gas-phase reaction CoCp(C2H4)2 → Co(C2H4)2 + Cp
functional: ωB97M(2)//PBE0-D3(BJ)
remark: not checked against measurements; far from the other functionals
bond dissociation enthalpy at 298 K: 410.3 kJ/mol

gas-phase reaction GeH2(PH3) → GeH2 + PH3
functional: CCSD(T)//PBE0-D3(BJ)
remark: not checked against measurements
bond dissociation enthalpy at 298 K: 80.4 kJ/mol